DFT results

Formula  Symmetry  Case  Method  Remark  Result
amorphous In-Zn oxide (In:Zn = 1:3)  -  Zn atom (bonded to 5 O at 2.04 to 2.17 Å), defect-free, quenched sample 3  HSE06 on r²SCAN geometries  such values missed their lab check; a learned potential made the glass  quadrupole coupling C_Q of ⁶⁷Zn 15.2 MHz
α-cristobalite SiO₂(101) slab terminated by single silanols at a coverage of 4.9 nm⁻²  -  reaction O-H* + MoO2Cl2 → O-MoO2Cl* + HCl at a full inhibitor layer of (dimethylamino)trimethylsilane (bound by SiMe3(NMe2) + H* → SiC3H9* + C2H7N; 2.5 per nm²), less one molecule per cell,, supercell area of 1.63 nm²  ωB97M-V//r²SCAN+rVV10  not checked against measurements  transition-state energy (relative to the separated reactants) 0.21 eV; activation barrier (from the adsorbed state) 0.94 eV; reaction energy (from the separated reactants to the adsorbed products) -0.28 eV; reaction energy (from the separated reactants to the separated products) -0.10 eV
the Σ31 (51-60) twin boundary in WC-type TaN  -  -  DFT (r2SCAN)  a lower structure may exist  radius of the largest interstitial hole, to the nearest nucleus 2.23 Å
Al + Tc system (two neutral atoms in free space)  -  lab energies for Tc on stationary Al, classical scattering off the repulsive wall of the lowest electronic state found  scalar-relativistic r²SCAN  not checked against measurements  nuclear stopping cross section (at 463 eV) 573 eV Å²; nuclear stopping cross section (at 1389 eV) 1020 eV Å²; nuclear stopping cross section (at 4629 eV) 1660 eV Å²; nuclear stopping cross section (at 13886 eV) 2390 eV Å²
bare (0001) face of cobalt  -  reaction Ru(tmm)(CO)3 → C7H5O3Ru* + H* (by C-H scission; Ru(tmm)(CO)3 = tricarbonyl(trimethylenemethane)ruthenium) at a full inhibitor layer of aniline (bound by aniline → C6H6N* + ½ H2; 2.0 per nm²), less one molecule per cell,, supercell area of 1.47 nm²  r²SCAN+rVV10  other bonds change too; the inhibitors move aside, over an unknown barrier  reacting C-H distance at the transition state 1.72 Å; reacting H-Co distance at the transition state 1.53 Å; reacting C-Co distance at the transition state 1.93 Å
NiW₂B₂  No. 71  r2SCAN-relaxed structure, a < b < c  PBEsol + Boltzmann transport with a constant mean free path  the same calculation in r2SCAN missed its lab check  apparent carrier density from the size of the mean Hall coefficient at 295 K 2.87 ×10²² cm⁻³; Hall mobility at 295 K per nm of mean free path 1.26 cm²/(V s)
Ga₈Cu₃Lu₃  No. 71  r2SCAN-relaxed structure, a < b < c  LAK + Boltzmann transport with a constant mean free path  not checked against measurements  transverse orbital magnetoresistance Δρ/ρ (averaged over three axes, with field times mean free path at 100 T nm) 3.7 %; transverse orbital magnetoresistance Δρ/ρ (averaged over three axes, with field times mean free path at 1000 T nm) 71 %; longitudinal orbital magnetoresistance Δρ/ρ (averaged over three axes, with field times mean free path at 100 T nm) 1.5 %; longitudinal orbital magnetoresistance Δρ/ρ (averaged over three axes, with field times mean free path at 1000 T nm) 23 %
the gas-phase ion-pair formation e⁻ + SbH2(NEtMe) → SbH2⁻ + NEtMe⁺ (rearranged) + e⁻  -  -  ωB97M-V//ωB97X-D3(BJ)  not checked against measurements  thermochemical threshold energy at 0 K 5.85 eV
amorphous In-Ga oxide (In:Ga = 3:1)  -  O atom (bonded to 3 In and 1 Ga; 2.48 Å from the defect) at interstitial H (charge -1; as H on metal; nearest metals In at 1.8 Å, In at 1.9 Å, Ga at 2.8 Å, Ga at 3.2 Å and In at 3.5 Å)  LAK on r²SCAN geometries  such values missed their lab check; a learned potential made the glass; usually not the lowest form at this charge  quadrupole coupling C_Q of ¹⁷O 2.36 MHz
InGaZnO₄ (amorphous)  -  O atom (bonded to 1 Ga and 2 Zn; 3.39 Å from the defect) at an O vacancy holding two H (charge +2; as one H on metal and a hydroxyl; the missing O was bonded to 1 Ga and 3 Zn; nearest metals Zn at 1.8 Å, Zn at 1.9 Å, Zn at 2.7 Å, Ga at 3.1 Å and In at 3.4 Å)  HSE06 on r²SCAN geometries  such values missed their lab check; a learned potential made the glass  quadrupole coupling C_Q of ¹⁷O 3.86 MHz
O-site vacancy in amorphous quaternary In–Ga–Zn–O, In:Ga:Zn = 1:3:6  -  mean over sites, EF = E_CBM, vs. ½O₂  hybrid DFT (HSE06)  a learned potential made the glass; not checked against measurements; some of its traps are shallow in r2SCAN, and may ionise in a larger cell  formation energy (charge 0) 3.66 eV
flat-layered hexagonal phase of AlN, with out-of-plane buckling not allowed  -  εxx = εyy = +1% referred to the wurtzite phase's (0001) plane  r²SCAN+rVV10  -  effective coordination number of Al 3.8; mean bond length of Al 1.848 Å; effective coordination number of N 3.8; mean bond length of N 1.848 Å